First-principles data

When a (100)-oriented surface of RuCo6 (#12) (11.7-Å-thick slab) is calculated with PBEsol, the work function is 4.56 eV. We ran PBEsol on a (111) film of Ag3Au (about 7 Å thick) and found that its work function is 4.82 eV. We ran LDA on the (001) surface of rock-salt ZrC (Fm-3m) (14.1 Å film) and found that its work function is 4.17 eV. Measurements on ZrC (Fm-3m) find a work function of 3.8 eV. We ran LDA on a (010)-oriented surface of Ti3Cr3S (#8) (11.4-Å-thick slab) (remark: doubtful) and found that its work function is 3.48 eV.